First-principles data

PbSe (space group Cmcm, orthorhombic), atomically thin sheet, 1L
functional: HSE06@PBE
computed band gap: 1.7 eV
lab value: bulk PbSe (Fm-3m): band gap = 0.27 eV (approximate)

GaAlN2, slab model of the (11-20) surface, thickness: approx. 8 Å
functional: HSE06@PBE
computed band gap: 3.3 eV

L11 PtCu (11-20) (space group R-3m, rhombohedral), t_film = 9.6 Å
functional: PBEsol
computed band gap: 0.0 eV

bcc Mo (001), t_film = 9.5 Å
functional: PBE
computed band gap: 0.0 eV
lab value: bulk Mo (Im-3m): band gap = 0 eV (a metal, no gap)